DFT results

[rev-vdW-DF2] reaction Al(CH3)2Cl* → Al(CH3)2* + Cl* on Al-terminated RuAl(100) precovered with 1.9 chd per nm², 1.61 nm² cell, chd: 1,3-cyclohexadiene: transition-state Al–Cl bond length for the bond being broken = 3.53 Å, ν‡ (magnitude of the imaginary frequency, fixed slab) = 19 cm-1, net QTAIM charge on the adsorbate in the transition state = -0.41 e, zero-point energy contribution to the forward activation barrier = -0.02 eV